Calculated properties

K2Ni3Se4O12 (C2/m, monoclinic) / PBE+U / atomic volume 15.6 Å^3/atom
In4SbBi3 (Amm2, orthorhombic), +1.6% uniaxial strain along [010], other dimensions held / PBEsol / electronic density of states near the Fermi level (within about 0.2 eV) 0.307 states/eV per atom / E_strained − E_unstrained 1.521 meV atom⁻¹ / σ (uniaxial, tension positive) 1.020 GPa
MnFe2 (P-3m1, trigonal) / MEAM (force field) / softest optical mode frequency at q = 0 (negative if unstable) 88.58 cm-1
LaYFe2O6 (P4/mmm) / PBEsol / magnetization M 0.57 μB/atom